Simulation summary

Crystal & System & Theory & Remark & Result \\
\hline
oxygen-deficient Er-doped rutile TiO2 (2 Ti-site Er and 1 O vacancy in 12 f.u.) & stress-free Pm cell, most stable ordering found, in the frame of the ideal rutile cell with a ≤ b & r2SCAN+rVV10 & not checked against measurements; the rutile cell can't hold a distortion that may lower it; functionals disagree on whether it's polar; its symmetry isn't settled; undoped rutile TiO2 comes out much too soft; includes local shifts around the defects & average a-axis polar displacement of titanium atoms 0.042 angstrom; site-averaged Ti polar displacement δ_b 0.042 angstrom; mean polar off-centring of titanium along the c axis 0.020 angstrom \\
Ti-site co-substituted SrTiO3 perovskite (1 Ga + 1 Nb, 4-f.u. cell) & stress-free P4 cell, most stable ordering found, pseudocubic frame with a ≤ b ≤ c & r2SCAN+rVV10 & not checked against measurements; functionals disagree on whether it's polar; omits the quantum motion that keeps real SrTiO3 non-polar; includes local shifts around the defects & average a-axis polar displacement of titanium atoms 0.000 angstrom; site-averaged Ti polar displacement δ_b 0.000 angstrom; mean polar off-centring of titanium along the c axis 0.051 angstrom \\
perovskite (BaTiO3)_8 containing 4 substitutional Zr at Ti positions & one SQS supercell, zero stress, Cc symmetry, a_pc ≤ b_pc ≤ c_pc & PBEsol & not checked against measurements; includes local shifts around the defects & average a-axis polar displacement of titanium atoms 0.079 angstrom; site-averaged Ti polar displacement δ_b 0.097 angstrom; mean polar off-centring of titanium along the c axis 0.097 angstrom \\
TiO2 in the rutile structure with Ba on 1 of the Ti sites and F on 2 of the O sites in 8 formula units & stress-free orthorhombic cell (Imm2), most stable ordering examined, axes of the rutile prototype with a ≤ b & LDA & not checked against measurements; the rutile cell is partly reconstructed; undoped rutile TiO2 comes out much too soft; includes local shifts around the defects & average a-axis polar displacement of titanium atoms 0.017 angstrom; site-averaged Ti polar displacement δ_b 0.017 angstrom; mean polar off-centring of titanium along the c axis 0.000 angstrom; point-charge polarization with formal ionic charges 7.4 μC/cm² \\
(Ga, V) co-doped rutile TiO2 with 1 Ga and 1 V on Ti sites in 8 formula units & lowest-energy configuration found, relaxed to zero stress, space group P1, parent rutile axes with a ≤ b & PBEsol & not checked against measurements; undoped rutile TiO2 comes out much too soft; includes local shifts around the defects & average a-axis polar displacement of titanium atoms 0.023 angstrom; site-averaged Ti polar displacement δ_b 0.015 angstrom; mean polar off-centring of titanium along the c axis 0.032 angstrom \\
rutile polymorph of TiO2 & (110) film strained 25% of the way to the lattice of RhO2, space group Ima2, the ideal rutile cell's axes a ≤ b & PBEsol & not checked against measurements; its symmetry isn't settled; undoped rutile TiO2 comes out much too soft & average a-axis polar displacement of titanium atoms 0.000 angstrom; site-averaged Ti polar displacement δ_b 0.000 angstrom; mean polar off-centring of titanium along the c axis 0.000 angstrom; point-charge polarization with formal ionic charges 0.1 μC/cm² \\
rutile TiO2 with 2 Ce for Ti in 8 formula units & one quasi-random cell, stress-free, space group P1, the ideal rutile cell's axes a ≤ b & PBEsol & not checked against measurements; the rutile cell is partly reconstructed; undoped rutile TiO2 comes out much too soft; includes local shifts around the defects & average a-axis polar displacement of titanium atoms 0.086 angstrom; site-averaged Ti polar displacement δ_b 0.052 angstrom; mean polar off-centring of titanium along the c axis 0.020 angstrom \\
(Y, P) co-doped rutile TiO2 with 1 Y and 1 P on Ti sites in 8 formula units & lowest-energy configuration found, relaxed to zero stress, space group P1, parent rutile axes with a ≤ b & r2SCAN+rVV10 & not checked against measurements; undoped rutile TiO2 comes out much too soft; includes local shifts around the defects & average a-axis polar displacement of titanium atoms 0.062 angstrom; site-averaged Ti polar displacement δ_b 0.013 angstrom; mean polar off-centring of titanium along the c axis 0.098 angstrom \\
TiO2 in the rutile structure with Zr occupying 1 of the Ti sites in 8 formula units & (001) epilayer, in-plane strain ε_∥ = +2%, space group C2, rutile prototype axes a ≤ b & LDA & not checked against measurements; functionals disagree on how polar it is; undoped rutile TiO2 comes out much too soft; includes local shifts around the defects & average a-axis polar displacement of titanium atoms 0.015 angstrom; site-averaged Ti polar displacement δ_b 0.015 angstrom; mean polar off-centring of titanium along the c axis 0.000 angstrom \\
TiO2 in the rutile structure with Ga on 1 of the Ti sites and Cl on 1 of the O sites in 8 formula units & space group Cm, lowest-energy configuration sampled, fully relaxed at zero pressure, a ≤ b in the parent rutile frame & LDA & not checked against measurements; undoped rutile TiO2 comes out much too soft; includes local shifts around the defects & average a-axis polar displacement of titanium atoms 0.064 angstrom; site-averaged Ti polar displacement δ_b 0.064 angstrom; mean polar off-centring of titanium along the c axis 0.059 angstrom \\
Ruddlesden-Popper Sr5Ti4O13 & stress-free, space group Ccc2, the ideal Ruddlesden-Popper cell's axes a ≤ b & PBEsol & not checked against measurements; functionals disagree on whether it's polar & average a-axis polar displacement of titanium atoms 0.014 angstrom; site-averaged Ti polar displacement δ_b 0.014 angstrom; mean polar off-centring of titanium along the c axis 0.000 angstrom \\
perovskite SrTiO3 with 2 Ga for Ti and 1 O vacancy in 4 formula units & lowest arrangement found, stress-free, space group Amm2, pseudocubic axes a ≤ b ≤ c & r2SCAN+rVV10 & not checked against measurements; omits the quantum motion that keeps real SrTiO3 non-polar; includes local shifts around the defects & average a-axis polar displacement of titanium atoms 0.000 angstrom; site-averaged Ti polar displacement δ_b 0.000 angstrom; mean polar off-centring of titanium along the c axis 0.064 angstrom; point-charge polarization with formal ionic charges 5.4 μC/cm² \\
perovskite cell of 8 CaTiO3 units with co-substitution of 3 Ca by La and 3 Ti by Al & one SQS supercell relaxed to zero stress, P1 symmetry, pseudocubic a ≤ b ≤ c & r2SCAN+rVV10 & not checked against measurements; the perovskite cell's tilts and polarity may come from its cation order; includes local shifts around the defects & average a-axis polar displacement of titanium atoms 0.000 angstrom; site-averaged Ti polar displacement δ_b 0.024 angstrom; mean polar off-centring of titanium along the c axis 0.047 angstrom \\
perovskite SrTiO3 with 2 Sn for Ti in 8 formula units & one quasi-random cell, stress-free, space group Cmc21, pseudocubic axes a ≤ b ≤ c & LDA & not checked against measurements; omits the quantum motion that keeps real SrTiO3 non-polar; includes local shifts around the defects & average a-axis polar displacement of titanium atoms 0.060 angstrom; site-averaged Ti polar displacement δ_b 0.000 angstrom; mean polar off-centring of titanium along the c axis 0.000 angstrom \\
anatase TiO2 with 1 Pb for Ti and 2 interstitial H in 8 formula units & lowest arrangement found, stress-free, space group P2, the ideal anatase cell's axes a ≤ b & r2SCAN+rVV10 & not checked against measurements; includes local shifts around the defects & average a-axis polar displacement of titanium atoms 0.029 angstrom; site-averaged Ti polar displacement δ_b 0.029 angstrom; mean polar off-centring of titanium along the c axis 0.000 angstrom; point-charge polarization with formal ionic charges 3.5 μC/cm² \\
rutile TiO2 with 1 Al for Ti and 1 Ta for Ti in 8 formula units & lowest arrangement found, (101) film clamped to the lattice of MoO2, space group P1, the ideal rutile cell's axes & LDA & not checked against measurements; for one orientation of the dopants; undoped rutile TiO2 comes out much too soft; includes local shifts around the defects & average a-axis polar displacement of titanium atoms 0.034 angstrom; site-averaged Ti polar displacement δ_b 0.000 angstrom; mean polar off-centring of titanium along the c axis 0.019 angstrom; point-charge polarization with formal ionic charges 4.6 μC/cm² \\
TiO2 in the rutile structure with Hf occupying 1 of the Ti sites in 8 formula units & (110) film coherently strained to SnO2, space group Cm, axes of the ideal rutile cell with a ≤ b & LDA & not checked against measurements; functionals give different space groups; for one orientation of the dopants; undoped rutile TiO2 comes out much too soft; includes local shifts around the defects & average a-axis polar displacement of titanium atoms 0.017 angstrom; site-averaged Ti polar displacement δ_b 0.017 angstrom; mean polar off-centring of titanium along the c axis 0.163 angstrom \\
anatase polymorph of TiO2 with 1 Lu and 1 Ta incorporated substitutionally at Ti sites for every 8 formula units & most stable of the configurations tested, unstressed, P2 space group, axes in the ideal anatase setting with a ≤ b & PBEsol & not checked against measurements; functionals disagree on whether it's polar; includes local shifts around the defects & average a-axis polar displacement of titanium atoms 0.020 angstrom; site-averaged Ti polar displacement δ_b 0.020 angstrom; mean polar off-centring of titanium along the c axis 0.000 angstrom \\
perovskite (SrTiO3)_4 containing 1 substitutional Hf at Ti positions & epitaxial (001) film, 0% in-plane biaxial strain, P1 symmetry, axes a_pc ≤ b_pc & LDA & not checked against measurements; for one orientation of the dopants; its symmetry isn't settled; omits the quantum motion that keeps real SrTiO3 non-polar; includes local shifts around the defects & average a-axis polar displacement of titanium atoms 0.043 angstrom; site-averaged Ti polar displacement δ_b 0.036 angstrom; mean polar off-centring of titanium along the c axis 0.067 angstrom \\
RP-phase Ca3Ti2O7 & (001) film at +2% biaxial strain, space group Cmc21, the ideal Ruddlesden-Popper cell's axes a ≤ b & PBEsol & not checked against measurements & average a-axis polar displacement of titanium atoms 0.105 angstrom; site-averaged Ti polar displacement δ_b 0.105 angstrom; mean polar off-centring of titanium along the c axis 0.000 angstrom \\
rutile TiO2/HfO2 (100) superlattice & P2 structure, 3/3 cation layers per period, no external stress, axes as in undistorted rutile & LDA & not checked against measurements; undoped rutile TiO2 comes out much too soft & average a-axis polar displacement of titanium atoms 0.000 angstrom; site-averaged Ti polar displacement δ_b 0.000 angstrom; mean polar off-centring of titanium along the c axis 0.190 angstrom \\
perovskite SrTiO3 with 2 In for Ti and 1 O vacancy in 8 formula units & lowest arrangement found, stress-free, space group P1, pseudocubic axes a ≤ b ≤ c & PBEsol & not checked against measurements; omits the quantum motion that keeps real SrTiO3 non-polar; includes local shifts around the defects & average a-axis polar displacement of titanium atoms 0.030 angstrom; site-averaged Ti polar displacement δ_b 0.035 angstrom; mean polar off-centring of titanium along the c axis 0.088 angstrom \\
perovskite cell of 4 SrTiO3 units with co-substitution of 1 Ti by Ta and 1 O by N & stress-free P4 cell, most stable ordering found, pseudocubic frame with a ≤ b ≤ c & LDA & not checked against measurements; omits the quantum motion that keeps real SrTiO3 non-polar; includes local shifts around the defects & average a-axis polar displacement of titanium atoms 0.000 angstrom; site-averaged Ti polar displacement δ_b 0.000 angstrom; mean polar off-centring of titanium along the c axis 0.077 angstrom \\
anatase TiO2 supercell of 8 formula units containing 1 substitutional Mg (Ti site) and 1 interstitial Mg & most stable of the configurations tested, unstressed, P1 space group, axes in the ideal anatase setting with a ≤ b & LDA & not checked against measurements; includes local shifts around the defects & average a-axis polar displacement of titanium atoms 0.021 angstrom; site-averaged Ti polar displacement δ_b 0.016 angstrom; mean polar off-centring of titanium along the c axis 0.012 angstrom \\